Calculated properties

[transition-state theory on PBEsol with r2SCAN+rVV10's prefactor] isolated Si adatom on W(100) (remark: the same calculation in r2SCAN+rVV10 missed its lab check on barriers): single-path hopping rate in the second most favorable direction at 25 °C = 6.7e-25 s⁻¹, single-path hopping rate in the second most favorable direction at 100 °C = 1.9e-17 s⁻¹, single-path hopping rate in the second most favorable direction at 250 °C = 6.1e-09 s⁻¹, single-path hopping rate in the second most favorable direction at 400 °C = 0.00031 s⁻¹
[TASK on r2SCAN+rVV10 geometries] γ-InSe (R3m) with P on 6.25% of the Se sites (1.1×10²¹ cm⁻³), bulk layered crystal, periodic array of neutral dopants, site beside 3 In (in its layer's lower half, along z), at the undoped r2SCAN+rVV10 lattice, site symmetry 3m, no spin-orbit coupling (remark: not checked against measurements; another form is close in energy, and other methods may prefer it): energy of the VBM above the Fermi level for the undoped host at the same hole concentration, assuming rigid bands = 0.483 eV, N(E_F) of the undoped host with rigid bands at the same hole concentration = 3.9e+21 per eV per cm³
[harmonic transition-state theory on rev-vdW-DF2] reaction RhCl(CO)2* → RhCl(CO)* + CO* on Si-terminated MnP-type RhSi(011) (axes b < a < c) precovered with 20.2 Rh per nm², A = 1.58 nm² (remark: this method missed its lab check on clean surfaces' barriers; the surface itself rearranges; may be too fast, as any rise to the separated fragments isn't counted): log10 of the reactive sticking probability at 300 °C = 0.0
[TASK on r2SCAN geometries] AlP (F-43m) with Be on 3.12% of the Al sites (7.6×10²⁰ cm⁻³), periodic array of neutral dopants, at the undoped r2SCAN lattice, no spin-orbit coupling (remark: not checked against measurements): number of free holes per dopant atom = 1
[DD-PBE0 on HSE06 geometries] sapphire (Al₂O₃), nearest-neighbor Ga_Al–Hᵢ pair, charge 0, spin 1/2, about C3 symmetry, nucleus: Al with 6 O at 1.85 to 1.98 Å, 3.67 Å from the atom with the most spin, mean of 3 alike, the higher in isotropic coupling's size of 2 such (remark: this charge is never the stable one; the isotropic part lacks core polarization): isotropic component of the aluminum-27 hyperfine interaction = 4.42 MHz, b(²⁷Al) = (A_∥ − A_iso)/2 = 0.64 MHz
[PBEsol ΔSCF on HSE06 geometries] amorphous Al2O3 on amorphous InGa3Zn2O8, O atom (bonded to 3 Al at 1.77 to 1.84 Å; 3.1 Å from the defect's centre; 3.4 Å into the amorphous Al2O3 from the interface) at an O vacancy (charge 0; 1.2 Å into the amorphous Al2O3 from the interface) in a stack (remark: atoms' shifts narrowly missed their lab check; one small model of the interface; includes a wider rearrangement of the stack; atoms move off their sites): O 1s binding energy shift with respect to the same atom without the defect = 0.35 eV, O 1s chemical shift due to initial-state effects, relative to the same atom in the defect-free system = 0.39 eV, ΔE_B^final(O 1s), screening term only, vs. the same atom without the defect = -0.04 eV
[ωB97M-V/SMD//B3LYP-D4] first transition state in the aqueous cleavage of the B-N bond of B(NH2)2-NHB(NH2)2 (a cluster model of boron nitride) by water (helped by H3PO4), 3 further explicit waters, etchant at 1 mol/L, associative path; at this point: B-O forms and H transfer: B–N(leaving group) Wiberg bond index = 0.94, IAO charge on the central B atom = 0.78 e, IAO partial charge of the leaving nitrogen atom = -0.83 e, Wiberg index for the partially formed B-O bond = 0.29
[transition-state theory on HSE06-D3(BJ)//r2SCAN+rVV10] SiO₂(0001) (α-quartz, bare, siloxane termination), reaction GaMe3 → GaMe2* + Me* (dissociative adsorption), simulation cell of area 1.44 nm² (remark: r2SCAN+rVV10 missed its lab check on barriers; may be largely strain): log10 surface reaction rate constant (s⁻¹, from the adsorbed state, 300 °C) = -16.1, log10 surface reaction rate constant (s⁻¹, from the adsorbed state, 400 °C) = -12.1
[RPBE//r2SCAN+rVV10] initially clean cubic TaN(100) after adsorption of 10.4 O atoms per nm², removal of one surface atom as TaO2(g), cell area 0.77 nm² (remark: not checked against measurements; a lower structure may exist; a rebuilt layer, which a real surface needn't reach; an upper bound; r2SCAN+rVV10's magnetism here may be an artefact; the slab may be too thin; the starting surface has a lower form): E_rem, lowest value among the sites found, any ligands sourced from the surface = 6.91 eV
[r2SCAN-D4/SMD//B3LYP-D4] aqueous reaction with reactants H₂O and SiF(OH)₂(GeH₃) and products SiF(OH)₃ and GeH₄, undissociated solutes at 1 mol L⁻¹ in pure water, no explicit solvent molecules (remark: checked against only a few measurements): ΔG_rxn at 25 °C = -108.1 kJ mol⁻¹
[r2SCAN+rVV10] bare Si0.5Ge0.5(100), with buckled dimers (p(2×2)), Mo atom (bonded to 2 O and 2 Cl, and to Ge of the surface) of intact adsorbed MoO2Cl2, coverage 0.82 per nm² (remark: one random arrangement of the alloy; at best metastable, as a reacted form is lower): minimum bond distance r_min(Mo–O) = 1.66 angstrom, largest bonded Mo–O distance = 1.84 angstrom, minimum bond distance r_min(Mo–Cl) = 2.29 angstrom, largest bonded Mo–Cl distance = 2.56 angstrom, Mo–Ge bond length to the surface = 2.73 angstrom, height above the topmost non-hydrogen atom of the adsorbate-free surface = 1.9 angstrom
[PBEsol] cubic Co (Fm3̄m, No. 225), [011] step on the (100) surface, vicinal model: unreconstructed (11 1̄ 1), single-height steps, terrace width = 13.5 Å (remark: the same calculation in r2SCAN+rVV10 missed its lab check): ledge formation energy per edge repeat unit = 213 meV, step energy per unit length = 86.9 meV/Å
[PBE0-D3(BJ)/SMD//B3LYP-D4] aqueous cleavage of the Ti-N bond of Ti(OOH)(OH)2-NHTi(OH)3 (a cluster model of titanium nitride in peroxide) by HCl, route starting with metal binding of the new group, in 1 M pre-associated etchant with 3 extra explicit solvent waters (remark: this method missed its lab check; no saddle was found, so a constrained structure stands in for it; includes the metal's uptake of water; the metal may hold too few waters; forms with a further bridge, which can be much lower, were left out): G_rel(TS2) at 25 °C (Ti–N bond rupture, isolated reactants = 0) = 17.9 kJ mol⁻¹
[HSE06] 4H-SiC (P6₃mc, No. 186), nearest-neighbor Ga_Si–Mg_Si pair, 4H polytype, charge 0, spin 3/2, on the hexagonal site of Si and the quasi-cubic site of Si, about Cs symmetry, nucleus: Si with 4 C at 1.85 to 1.88 Å, 5.02 Å from the atom with the most spin, mean of 2 alike (remark: the isotropic part lacks core polarization): ²⁹Si HFC A_xx (principal value of smallest magnitude) = 9.39 MHz, intermediate-magnitude principal value of the ²⁹Si hyperfine tensor = 10.0 MHz, silicon-29 hyperfine interaction along the principal axis of strongest coupling = 10.4 MHz
[ωB97X-D3(BJ)] the gas-phase ligand exchange WH2Cl3 + SiH4 → WH3Cl2 + SiH3Cl: r(Si-H) for the reacting bond of reactant 2 = 1.48 angstrom, Mayer bond order of the reacting Si-H bond in the second reactant = 0.96, Hirshfeld (stockholder) charge of silicon in the second reactant = 0.29 e
[r2SCAN] polar Pca2₁ phase of ZrO₂ with 6.25 cat.% Ta and N on 3.12% of anion sites, no applied stress, Zr₃₀Ta₂O₆₂N₂ quasirandom supercell (one configuration), homogeneous reversal via polar-spacer layer interchange (remark: not checked against measurements): end-point energy difference of the switching path (final minus initial) at fixed dopant arrangement = 10.7 meV per formula unit, spontaneous polarization P_s (half the switched charge along c) = 51.8 μC/cm²
[r2SCAN on HSE06 geometries] diamond cubic Si (Fd3̄m, No. 227), nearest-neighbor In_Si–Te_Si pair, charge 0, spin 1/2, about C3v symmetry, nucleus: Si with 3 Si at 2.33 to 2.34 Å and 1 Te at 2.61 Å, with the most spin, mean of 3 alike (remark: the cell is far too small for this state): net spin within the atom's Voronoi cell = 0.085 electrons
[r2SCAN+rVV10] perovskite-phase SrTiO₃ with Ca occupying 6 of the Sr sites and Hf occupying 6 of the Ti sites in 8 formula units, space group P1, single quasi-random configuration, relaxed stress-free cell (remark: not checked against measurements): O contribution to the valence band maximum = 0.94, Hf contribution to the valence band maximum = 0.05, titanium character of the conduction-band-edge states = 0.78, hafnium character of the conduction-band-edge states = 0.10, oxygen character of the conduction-band-edge states = 0.10
[HSE06] bixbyite In₂O₃, nearest-neighbor Al_In–Al_In pair, charge +1, spin 1/2, on the In site with 6 O at a mean 2.18 Å and the In site with 6 O at a mean 2.19 Å, about C1 symmetry, nucleus: In with 6 O at 2.11 to 2.34 Å, 2.34 Å from the atom with the most spin (remark: the isotropic part lacks core polarization): ¹¹⁵In hyperfine A-tensor eigenvalue with the smallest absolute value = -57.1 MHz, principal ¹¹⁵In hyperfine coupling constant of intermediate magnitude = -57.4 MHz, principal ¹¹⁵In hyperfine coupling constant of largest magnitude = -58.8 MHz
[transition-state theory on r2SCAN-D4//PBE0-D3(BJ)] gas-phase reaction TaMe5 + HF → TaMe4F + CH4 (remark: not checked against measurements; the reactants first form a complex; the barrier from the reactants' complex may be much higher): lg(k′/s⁻¹) at 200 °C and 100 Pa coreactant partial pressure, pseudo-first-order = 4.1, lg(k′/s⁻¹) at 300 °C and 100 Pa coreactant partial pressure, pseudo-first-order = 3.8, lg(k′/s⁻¹) at 400 °C and 100 Pa coreactant partial pressure, pseudo-first-order = 3.6
[r2SCAN+rVV10] CH₄ adsorbed on the bare (111) facet of Ag, adsorbed without dissociation, 0.87/nm²: slab deformation energy = 0.00 eV, molecular deformation energy on adsorption = 0.00 eV, interaction energy between the deformed adsorbate and the deformed surface = -0.16 eV, nonlocal dispersion contribution to the adsorption energy = -0.12 eV, ΔZPE of adsorption = 0.01 eV, highest-frequency harmonic mode of the adsorbate = 3135 cm⁻¹
[harmonic transition-state theory on RPBE//rev-vdW-DF2] the reaction Ni(CO)4* → Ni(CO)3* + CO* on Al/Ni-terminated NiAl(110) precovered with 5.3 CH3 per nm², 0.94 nm² cell (remark: any barrier to entering the layer is left out; may be too fast, as any rise to the separated fragments isn't counted): common logarithm of the reaction probability per surface collision from the gas phase at 300 °C, layer blocking not included = -10.9
[r2SCAN] wurtzite AlN, nearest-neighbor Ti_Al–Hᵢ pair, spin-polarized, total moment 1 μB at charge state +1 and 0 μB at charge state 0, not the lowest-energy structure but a metastable one at charge state 0 (remark: one charge is never the lowest (negative U); a lower electronic state was found; such barriers missed their lab check, and real ones can be far lower): electron capture barrier E_b (classical, CCD, initial charge state q = +1) = 0.02 eV, ΔE_b for e⁻ capture (Marcus), initial charge state +1 = 0.02 eV
[r2SCAN ΔSCF on HSE06 geometries] SiO₂ on (11̄00) GaN, N atom (bonded to 1 Si at 1.76 Å and 3 Ga at 1.93 to 2.00 Å; 2.0 Å from the defect's centre; 0.9 Å into the GaN from the interface) at a Ga dangling bond (backed by three N) (charge 0; spin moment 1 μB; 0.7 Å into the GaN from the interface) in a stack (remark: atoms' shifts narrowly missed their lab check; one small model of the interface; the mean of any spin-split line): ΔBE(N 1s) vs. the interior average of defect-free GaN = -0.05 eV
[a collision-limit estimate on CCSD(T)//PBE0-D3(BJ)] the gas-phase reaction Cr(CO)5(CNMe) → Cr(CO)5 + CNMe, CNMe: methyl isocyanide (remark: not checked against measurements; the program warned about an electronic state): upper limit of log10 k∞ (k∞ in s⁻¹) at 200 °C = -3.8, upper limit of log10 k∞ (k∞ in s⁻¹) at 300 °C = 0.0, upper limit of log10 k∞ (k∞ in s⁻¹) at 400 °C = 2.7
[r2SCAN on HSE06 geometries] monoclinic ZrO2 (P21/c), C on O's site next to Ca on Zr's site, charge -1, spin 1/2, on the O site with 3 Zr at a mean 2.09 Å, about C1 symmetry, nucleus: O with 1 C at 1.44 Å and 3 Zr at 2.22 to 2.25 Å, 1.44 Å from the atom with the most spin: eQV_zz/h at the ¹⁷O nucleus = -6.87 MHz, net spin within the atom's Voronoi cell = 0.077 electrons
[LDA] wurtzite AlN with Mg on 8.33% of the cation sites and Zr on 8.33% of the cation sites, (0001) film at -3% biaxial strain, one quasi-random Al40Mg4Zr4N48 cell, uniform polarization reversal through the layered hexagonal structure (remark: the same calculation in r2SCAN+rVV10 missed its lab check; real films switch at far lower fields): intrinsic coercive field from the maximum slope of the switching path, forward = 42.1 MV/cm, E_c,int from the path's maximum slope, backward direction = 41.7 MV/cm
[r2SCAN+rVV10//rev-vdW-DF2] reaction Ru(C6H6)(chd)* + O* → Ru(chd)* + cyclo[CH(O)CHCHCHCHCH]* on Ru(0001) precovered with 5.0 O per nm², 1.59 nm² cell, chd: 1,3-cyclohexadiene (remark: the same calculation in rev-vdW-DF2 missed its lab check on clean surfaces' barriers; the clean surface's value is doubtful; only an estimate, as no saddle converged; the clean surface's cell may differ in width): transition-state energy relative to that on the clean surface, both referenced to the gas phase = 0.65 eV
[r2SCAN on r2SCAN+rVV10 geometries] Ge(100)-(2×1), with one OH and one H on each dimer, and every OH on the same side of the row, C atom (in C5H2F6O2; bonded to 3 F and C; one of 2 alike) of reacted hexafluoroacetylacetone (enol) (turned into C5H3F6O3 (with OH from the slab, on Ge)), coverage 0.78 per nm² (remark: other products may be lower): ground-state q_Bader(C) = 1.86 e, atoms-in-molecules (AIM) charge on C with the core vacancy present and its charge counted = 0.92 e, core-hole-induced increase in the adsorbate's Bader electron count (overestimates CT) = 0.21, range (max − min) of C 1s shifts over like atoms in the initial-state approximation = 0.23 eV
[r2SCAN] indium zinc oxide (amorphous, 2 In per 1 Zn), O atom (bonded to 2 In and 2 Zn; 2.96 Å from the defect) at interstitial H (charge -1; as a hydroxyl; nearest metals Zn at 2.4 Å, Zn at 2.6 Å, In at 2.7 Å, In at 2.8 Å and In at 2.8 Å) (remark: not checked against measurements; a learned potential made the glass; it may ionize in a larger cell; metals trap two of the electrons, and in HSE06 such forms are almost never as stable as charge +1; without the cell's charged background, about 0.2 eV higher per unit of positive charge; with the core hole its sign may differ): initial-state O 1s core-level binding energy shift relative to the O average in the defect-free film = 0.12 eV, O 1s binding energy shift in the initial-state approximation, relative to the same atom without the defect = 0.10 eV
[r2SCAN molecular dynamics] initially clean Al(111) with 7.3 F atoms added per nm², recoil ejection of AlF from the surface, AlF with its shared ligands kicked outward normal to the surface, its Al bonded to 7 surface Al atoms and its F atoms making 1 bonds to surface Al, Al 4.69 Å under the uppermost atom, 0.83 nm², 0 K, one run at 5.364 eV recoil: AlF displacement along the outward normal at t = 126.13 fs = 3.52 angstrom, AlF displacement along the outward normal at t = 168.63 fs = 4.03 angstrom, AlF displacement along the outward normal at t = 224.2 fs = 4.52 angstrom, AlF displacement along the outward normal at t = 289.58 fs = 5.02 angstrom, AlF displacement along the outward normal at t = 358.23 fs = 5.51 angstrom
[r2SCAN] amorphous In-Ga-Zn oxide (In:Ga:Zn = 3:2:1), In atom (bonded to 6 O; 2.58 Å from the defect) at interstitial H (charge +1; as a hydroxyl; nearest metals In at 2.6 Å, In at 2.6 Å, Ga at 2.6 Å, Ga at 2.7 Å and In at 3.0 Å) (remark: such values missed their lab check, which had only other elements; a learned potential made the glass): ¹¹⁵In quadrupolar coupling constant C_Q = -211 MHz, asymmetry η_Q of the quadrupole coupling tensor = 0.11